According to r2SCAN on r2SCAN+rVV10 geometries, intact adsorbed MoF6 on fluorinated monoclinic HfO$_2$($\bar{1}$11) surface (18.3 F/nm²) (coverage 0.76 per nm²) (remark: the surface is metastable, as it has a lower form; a bond of the surface opens) has a vacuum level with the adsorbate relative to that of the adsorbate-free surface of -0.59 eV.
At the r2SCAN on r2SCAN+rVV10 geometries level, intact adsorbed NMe3 on bare monoclinic-phase ZrO$_2$ ($\bar{1}$11) substrate (coverage 0.75 per nm²) shows a vacuum level with the adsorbate relative to that of the adsorbate-free surface of -0.68 eV.
At the r2SCAN on r2SCAN+rVV10 geometries level, intact adsorbed Hf(NEtMe)4 on Si$_3$N$_4$(0001) (β phase, NH$_2$: 6.0 nm⁻², NH: 6.0 nm⁻²) (coverage 0.67 per nm²) shows a vacuum level with the adsorbate relative to that of the adsorbate-free surface of -0.10 eV.
At the r2SCAN on r2SCAN+rVV10 geometries level, the adsorbed product of the step O-H* + O-GeF3* → (O)2GeF2* + HF (earlier: GeF4 binds at O-H and loses F as HF) on amorphous SiO2 with 4.1 OH per nm² (coverage 0.69 per nm²) (remark: one small patch, and a learned potential made the glass; the surface is metastable, as it has a lower form; the product may have lower forms) shows a vacuum level with the adsorbate relative to that of the adsorbate-free surface of 0.26 eV.
At the r2SCAN on r2SCAN+rVV10 geometries level, reacted SF6 (split into F4S (with no bond to the surface) and 2 × F (on Si)) on (OH + H)/Si$_{0.5}$Ge$_{0.5}$(100) (Si–OH and Ge–H on each dimer, alternate sides of the row) (coverage 0.82 per nm²) (remark: one random arrangement of the alloy; other products may be lower) shows a vacuum level with the adsorbate relative to that of the adsorbate-free surface of 0.54 eV.
At the r2SCAN on r2SCAN+rVV10 geometries level, intact adsorbed SiMe3(OEt) on α-Al$_2$O$_3$ (0001) (hydroxylated, bridging OH: 15.3 nm⁻²) (coverage 0.73 per nm²) shows a vacuum level with the adsorbate relative to that of the adsorbate-free surface of -0.21 eV.
At the r2SCAN on r2SCAN+rVV10 geometries level, reacted HBr (split into Br (on La) and H (on O)) on hydroxylated hexagonal La$_2$O$_3$(0001) with a surface OH concentration of 10.0 × 10¹⁴ cm⁻² (coverage 0.83 per nm²) (remark: one of several forms of this termination; the surface is metastable, as it has a lower form; other products may be lower) shows a vacuum level with the adsorbate relative to that of the adsorbate-free surface of 0.89 eV.
According to r2SCAN on r2SCAN+rVV10 geometries, the adsorbed product of the step OH* + HCOOH → O2CH* + H2O on hydroxylated wurtzite ZnO(0001) (5.6 bridging OH/nm²) (coverage 0.92 per nm²) (remark: the slab has an unscreened polarization field; the product may have lower forms) has a vacuum level with the adsorbate relative to that of the adsorbate-free surface of 0.70 eV.
According to r2SCAN on r2SCAN+rVV10 geometries, reacted MeSO3H (split into CH3O3S (on Ti) and H (on O)) on hydroxylated anatase TiO2(001), with 4.7 terminal OH per nm² (coverage 0.78 per nm²) (remark: the real surface's full reconstruction is left out; other products may be lower) has a vacuum level with the adsorbate relative to that of the adsorbate-free surface of -0.94 eV.
According to r2SCAN on r2SCAN+rVV10 geometries, reacted acetylacetone (enol) (split into C5H7O2 (on In) and H (on O)) on hydroxylated cubic bixbyite In$_2$O$_3$(111) (3.4 bridging OH/nm²) (coverage 0.56 per nm²) (remark: other products may be lower) has a vacuum level with the adsorbate relative to that of the adsorbate-free surface of -0.17 eV.